Simulation summary

[DFT-LDA] Si- and Ce-codoped o-HfO₂ (Pca2₁), Si at 3.12% and Ce at 3.12% of the cation sublattice, σ = 0, Hf₃₀SiCeO₆₄ SQS (one configuration), homogeneous P reversal through P4_2/nmc (remark: the same calculation in r2SCAN+rVV10 missed its lab check; the tetragonal structure is distorted; real films switch at far lower fields): intrinsic coercive field from the path's steepest slope (forward) = 15.3 MV/cm, intrinsic coercive field from the path's steepest slope (backward) = 14.2 MV/cm
[r2SCAN meta-GGA] polar orthorhombic (Pca21) ZrO₂ with Sn on 6.25% of the cation sites, +2% biaxially strained (001) film, disorder represented by a single Zr₃₀Sn₂O₆₄ SQS, concerted polarization flip via Pbcm as the oxygens pass between cations from one side of their plane to the other (remark: the same calculation in r2SCAN+rVV10 missed its lab check; real films switch at far lower fields): intrinsic coercive field from the path's steepest slope (forward) = 14.7 MV/cm, intrinsic coercive field from the path's steepest slope (backward) = 14.7 MV/cm
[DFT-LDA] Ca-substituted wurtzite ZnO (25% cation-site substitution), (0001) film with εxx = εyy = +2% in the film plane, one Zn₃₆Ca₁₂O₄₈ SQS supercell, all dipoles reversed together via the layered hexagonal structure (remark: the same calculation in r2SCAN+rVV10 missed its lab check; real films switch at far lower fields): intrinsic coercive field from the path's steepest slope (forward) = 15.1 MV/cm, intrinsic coercive field from the path's steepest slope (backward) = 14.6 MV/cm
[r2SCAN meta-GGA] yttrium-doped wurtzite ZnO (12.5% of the cation sites) with 6.25% compensating cation vacancies, cell relaxed to zero stress, single Zn₃₉Y₆O₄₈ SQS, all units switched together via the layered hexagonal phase (remark: the same calculation in r2SCAN+rVV10 missed its lab check; includes an atom's hop to another site; real films switch at far lower fields): intrinsic coercive field from the path's steepest slope (forward) = 16.6 MV/cm, intrinsic coercive field from the path's steepest slope (backward) = 13.7 MV/cm
[r2SCAN meta-GGA] polar Pca2₁ ZrO₂ with anion-site N at 3.12% and charge-compensating O vacancies at 1.56% of the O sites, (001) film, +2% biaxial, Zr₃₂O₆₁N₂ cell, uniform switching via Pbcm (O across cation planes) (remark: the same calculation in r2SCAN+rVV10 missed its lab check; real films switch at far lower fields): intrinsic coercive field from the path's steepest slope (forward) = 16.6 MV/cm, intrinsic coercive field from the path's steepest slope (backward) = 15.3 MV/cm
[r²SCAN+rVV10] O-deficient orthorhombic Pca2_1 HfO₂ with uncompensated vacancies on 1.56% of the O sites, (001) film, 0% biaxial, Hf₃₂O₆₃ cell, uniform switching via Pbcm (O across cation planes) (remark: this method missed its lab check; real films switch at far lower fields): intrinsic coercive field from the path's steepest slope (forward) = 17.2 MV/cm, intrinsic coercive field from the path's steepest slope (backward) = 17.2 MV/cm
[DFT-LDA] yttrium-doped HfO₂ in the polar Pca2_1 phase, Y on 12.5% of cation sites with compensating V_O on 3.12% of O sites, -2% biaxially strained (001) film, disorder represented by a single Hf₂₈Y₄O₆₂ SQS, concerted polarization flip via Pbcm as the oxygens pass between cations from one side of their plane to the other (remark: the same calculation in r2SCAN+rVV10 missed its lab check; real films switch at far lower fields): intrinsic coercive field from the path's steepest slope (forward) = 25.5 MV/cm, intrinsic coercive field from the path's steepest slope (backward) = 18.9 MV/cm
[r²SCAN+rVV10] praseodymium-doped HfO₂ in the polar Pca2_1 phase, Pr on 12.5% of cation sites with compensating V_O on 3.12% of O sites, cell relaxed to zero stress, single Hf₂₈Pr₄O₆₂ SQS, all units switched together through Pbcm, oxygen penetrating the cation planes (remark: this method missed its lab check; the polar phase is strongly distorted; includes an atom's hop to another site; real films switch at far lower fields): intrinsic coercive field from the path's steepest slope (forward) = 17.1 MV/cm, intrinsic coercive field from the path's steepest slope (backward) = 18.1 MV/cm
[DFT-LDA] wurtzite AlN with 4.17% Mg and 4.17% Ge on the cation sublattice, cell relaxed to zero stress, single Al₄₄Mg₂Ge₂N₄₈ SQS, all units switched together via the layered hexagonal phase (remark: the same calculation in r2SCAN+rVV10 missed its lab check; real films switch at far lower fields): intrinsic coercive field from the path's steepest slope (forward) = 28.8 MV/cm, intrinsic coercive field from the path's steepest slope (backward) = 28.8 MV/cm
[GGA-PBEsol] erbium-doped HfO₂ in the polar Pca2_1 phase, Er on 6.25% of cation sites with compensating V_O on 1.56% of O sites, (111) film with εxx = εyy = 0% in the film plane, one Hf₃₀Er₂O₆₃ SQS supercell, all polar units switched together via the tetragonal phase (remark: the same calculation in r2SCAN+rVV10 missed its lab check; real films switch at far lower fields): intrinsic coercive field from the path's steepest slope (forward) = 14.3 MV/cm, intrinsic coercive field from the path's steepest slope (backward) = 13.0 MV/cm
[GGA-PBEsol] wurtzite Al0.75Sc0.25N with Hf on 6.25% of the cation sites and compensating vacancies on 2.08% of the cation sites, (0001) film at -1% biaxial strain, one quasi-random Al32Sc12Hf3N48 cell, uniform polarization reversal through the layered hexagonal structure (remark: the same calculation in r2SCAN+rVV10 missed its lab check; real films switch at far lower fields): intrinsic coercive field from the path's steepest slope (forward) = 20.6 MV/cm, intrinsic coercive field from the path's steepest slope (backward) = 20.2 MV/cm
[r²SCAN+rVV10] gadolinium-doped HfO₂ in the polar Pca2_1 phase, Gd on 6.25% of cation sites with compensating V_O on 1.56% of O sites, -1% biaxially strained (001) film, disorder represented by a single Hf₃₀Gd₂O₆₃ SQS, concerted polarization flip via Pbcm as the oxygens pass between cations from one side of their plane to the other (remark: this method missed its lab check; real films switch at far lower fields): intrinsic coercive field from the path's steepest slope (forward) = 19.0 MV/cm, intrinsic coercive field from the path's steepest slope (backward) = 18.3 MV/cm